tetragonal ordered Mg0.2Zn0.8S [I-4] by Slack's formula on r²SCAN+rVV10's elastic constants => lattice thermal conductivity at 300 K from the Slack model 3.1 W/m·K